When the gas-phase dissociative ionization e⁻ + BMe3(PMe3) → BMe3 + PMe3⁺ + 2 e⁻ is calculated with B2GP-PLYP-D3(BJ)//ωB97X-D3(BJ) (remark: not checked against measurements), the thermodynamic energy threshold E_thr at 0 K is 8.40 eV.
We ran PBE0-D3(BJ)//ωB97X-D3(BJ) on the gas-phase dissociative electron attachment e⁻ + Pd(OH)(dmap) → Pd(dmap)⁻ (rearranged) + OH (dmap: 1-dimethylamino-2-propoxo) (remark: not checked against measurements) and found that its thermodynamic energy threshold E_thr at 0 K is 2.14 eV.
We ran B2GP-PLYP-D3(BJ)//ωB97X-D3(BJ) on the gas-phase dissociative ionization e⁻ + Si(NH2)(NMe2) → Si(NH2) + NMe2⁺ (rearranged) + 2 e⁻ (remark: not checked against measurements) and found that its thermodynamic energy threshold E_thr at 0 K is 9.47 eV.
When the gas-phase ion-pair formation e⁻ + V(NtBu)Br3 → V(NtBu)Br2⁺ + Br⁻ + e⁻ is calculated with PBE0-D3(BJ)//ωB97X-D3(BJ) (remark: not checked against measurements), the thermodynamic energy threshold E_thr at 0 K is 7.96 eV.
When the gas-phase dissociative ionization e⁻ + Fe(C2Me2)(CO)4 → Fe(C2Me2)(CO)3⁺ + CO + 2 e⁻ (C2Me2: 2-butyne) is calculated with ωB97M-V//ωB97X-D3(BJ) (remark: not checked against measurements; far from the other functionals; the double hybrid and the other functionals disagree; a ground state's spin is unsure), the thermodynamic energy threshold E_thr at 0 K is 7.27 eV.
We ran r²SCAN-D4//ωB97X-D3(BJ) on the gas-phase dissociative electron attachment e⁻ + YCl2(OSiMe3) → YCl(OSiMe3) + Cl⁻ (remark: not checked against measurements) and found that its thermodynamic energy threshold E_thr at 0 K is 1.71 eV.
When the gas-phase dissociative electron attachment e⁻ + Zr(OMe)3(OSiMe3) → Zr(OMe)3⁻ + OSiMe3 is calculated with B2GP-PLYP-D3(BJ)//ωB97X-D3(BJ) (remark: not checked against measurements), the thermodynamic energy threshold E_thr at 0 K is 5.52 eV.
We ran B2GP-PLYP-D3(BJ)//ωB97X-D3(BJ) on the gas-phase dissociative electron attachment e⁻ + Se(NHMe)(NEtMe) → Se(NHMe)⁻ + NEtMe (remark: not checked against measurements) and found that its thermodynamic energy threshold E_thr at 0 K is 0.53 eV.
We ran CCSD(T)//ωB97X-D3(BJ) on the ion-pair process e⁻ + Ni(CO)3(OH2) → [Ni(CO)3]⁻ + [H2O]⁺ + e⁻ (gas phase) (remark: not checked against measurements; some of this molecule's thresholds have a large triples correction) and found that its thermodynamic energy threshold E_thr at 0 K is 11.81 eV.
When the gas-phase dissociative ionization e⁻ + AlMe2(CH2tBu) → AlMe2⁺ + CH2tBu + 2 e⁻ is calculated with CCSD(T)//ωB97X-D3(BJ) (remark: not checked against measurements), the thermodynamic energy threshold E_thr at 0 K is 9.58 eV.
We ran ωB97M-V//ωB97X-D3(BJ) on the reaction Mn(NH2)(CO)3(g) + e⁻ → Mn(NH2)(CO)2(g) + CO⁺(g) + 2e⁻ (remark: not checked against measurements; unsure, as CCSD(T) disagrees; a ground state's spin is unsure) and found that its thermodynamic energy threshold E_thr at 0 K is 15.04 eV.
We ran r²SCAN-D4//ωB97X-D3(BJ) on the OAc-loss channel giving rearranged [Co(OAc)2]⁻ in gas-phase DEA to Co(OAc)3 (remark: not checked against measurements) and found that its thermodynamic energy threshold E_thr at 0 K is 1.53 eV.
When the gas-phase ion-pair formation e⁻ + Se(NH2)(OtBu) → Se(NH2)⁻ + OtBu⁺ (rearranged) + e⁻ is calculated with PBE0-D3(BJ)//ωB97X-D3(BJ) (remark: not checked against measurements), the thermodynamic energy threshold E_thr at 0 K is 6.81 eV.
We ran ωB97M-V//ωB97X-D3(BJ) on the gas-phase dissociative ionization e⁻ + AsH(OiPr)2 → As(OiPr)2 + H⁺ + 2 e⁻ (remark: not checked against measurements) and found that its thermodynamic energy threshold E_thr at 0 K is 16.33 eV.
When the gas-phase dissociative ionization e⁻ + Co(C2Me2)(CO)2(NO) → Co(C2Me2)(CO)(NO) + CO⁺ + 2 e⁻ (C2Me2: 2-butyne) is calculated with r²SCAN-D4//ωB97X-D3(BJ) (remark: not checked against measurements), the thermodynamic energy threshold E_thr at 0 K is 14.80 eV.
We ran PBE0-D3(BJ)//ωB97X-D3(BJ) on the gas-phase ion-pair formation e⁻ + Co(acac)(C4H6) → Co(acac)⁻ + 1,3-C4H6⁺ + e⁻ (acac: acetylacetonato, ligand: butadiene) (remark: not checked against measurements) and found that its thermodynamic energy threshold E_thr at 0 K is 10.31 eV.
When the gas-phase dissociative electron attachment e⁻ + MnCp(CO)(PF3) → Mn(CO)(PF3)⁻ + Cp is calculated with ωB97M-V//ωB97X-D3(BJ) (remark: not checked against measurements; the double hybrid and the other functionals disagree; a ground state's spin is unsure; spin-contaminated), the thermodynamic energy threshold E_thr at 0 K is 2.73 eV.
We ran CCSD(T)//ωB97X-D3(BJ) on the gas-phase dissociative electron attachment e⁻ + MoCpMe2 → MoCpMe + CH3⁻ (remark: not checked against measurements; a ground state's spin is unsure) and found that its thermodynamic energy threshold E_thr at 0 K is 2.24 eV.
When the gas-phase ion-pair formation e⁻ + SnCl(NMe2) → SnCl⁻ + NMe2⁺ (rearranged) + e⁻ is calculated with CCSD(T)//ωB97X-D3(BJ) (remark: not checked against measurements), the thermodynamic energy threshold E_thr at 0 K is 7.25 eV.
We ran r²SCAN-D4//ωB97X-D3(BJ) on the gas-phase dissociative electron attachment e⁻ + Si(GeH3)(NMe2)3 → Si(GeH3)(NMe2)2⁻ + NMe2 (remark: not checked against measurements) and found that its thermodynamic energy threshold E_thr at 0 K is 2.38 eV.
When the gas-phase dissociative electron attachment e⁻ + Zr(NMe2)3(SMe) → Zr(NMe2)3⁻ + SMe is calculated with B2GP-PLYP-D3(BJ)//ωB97X-D3(BJ) (remark: not checked against measurements), the thermodynamic energy threshold E_thr at 0 K is 3.74 eV.
When the gas-phase dissociative ionization e⁻ + W(CO)5(SMe2) → W(CO)5⁺ + Me2S + 2 e⁻ is calculated with ωB97M-V//ωB97X-D3(BJ) (remark: not checked against measurements; far from the other functionals), the thermodynamic energy threshold E_thr at 0 K is 9.48 eV.
When electron-impact ion-pair formation from the gas-phase Ru(CO)4–pyridine adduct, giving Ru(CO)4⁻ and the pyridine radical cation with the electron scattered (py: pyridine) is calculated with r²SCAN-D4//ωB97X-D3(BJ) (remark: not checked against measurements), the thermodynamic energy threshold E_thr at 0 K is 7.84 eV.
We ran ωB97M-V//ωB97X-D3(BJ) on dissociative ionization of gaseous La(NCO)3 to La(NCO)2⁺ + NCO + 2e⁻ by electron impact (remark: not checked against measurements) and found that its thermodynamic energy threshold E_thr at 0 K is 10.94 eV.
When the gas-phase ion-pair formation e⁻ + Ge(hmds)2 → Ge(hmds)⁺ + hmds⁻ + e⁻ (hmds: bis(trimethylsilyl)amido) is calculated with B2GP-PLYP-D3(BJ)//ωB97X-D3(BJ) (remark: not checked against measurements), the thermodynamic energy threshold E_thr at 0 K is 6.73 eV.
We ran CCSD(T)//ωB97X-D3(BJ) on the gas-phase dissociative ionization e⁻ + Mo(NtBu)Me → Mo(NtBu) + CH3⁺ + 2 e⁻ (remark: not checked against measurements; some of this molecule's thresholds have a large triples correction; a ground state's spin is unsure; spin-contaminated) and found that its thermodynamic energy threshold E_thr at 0 K is 12.56 eV.
When the gas-phase ion-pair formation e⁻ + NbF5(NCMe) → NbF4(NCMe)⁺ + F⁻ + e⁻ (NCMe: acetonitrile) is calculated with ωB97M-V//ωB97X-D3(BJ) (remark: not checked against measurements), the thermodynamic energy threshold E_thr at 0 K is 8.81 eV.
We ran PBE0-D3(BJ)//ωB97X-D3(BJ) on the gas-phase ion-pair formation e⁻ + PhNMe2 → Ph⁻ + NMe2⁺ (rearranged) + e⁻ (parent molecule: N,N-dimethylaniline) (remark: not checked against measurements) and found that its thermodynamic energy threshold E_thr at 0 K is 8.88 eV.
When the gas-phase ion-pair formation e⁻ + MoCl2(NCMe)2 → MoCl(NCMe)2⁺ (rearranged) + Cl⁻ + e⁻ (NCMe: acetonitrile) is calculated with r²SCAN-D4//ωB97X-D3(BJ) (remark: not checked against measurements), the thermodynamic energy threshold E_thr at 0 K is 6.10 eV.
When the gas-phase ion-pair formation e⁻ + La(vinyl)3 → La(vinyl)2⁺ + C2H3⁻ + e⁻ is calculated with ωB97M-V//ωB97X-D3(BJ) (remark: not checked against measurements), the thermodynamic energy threshold E_thr at 0 K is 7.47 eV.
We ran CCSD(T)//ωB97X-D3(BJ) on the gas-phase dissociative electron attachment e⁻ + Si(iBu)F3 → SiF3⁻ + iBu (remark: not checked against measurements) and found that its thermodynamic energy threshold E_thr at 0 K is 1.86 eV.
When the gas-phase dissociative ionization e⁻ + SnMe3(NMe2) → SnMe3 + NMe2⁺ (rearranged) + 2 e⁻ is calculated with PBE0-D3(BJ)//ωB97X-D3(BJ) (remark: not checked against measurements), the thermodynamic energy threshold E_thr at 0 K is 8.45 eV.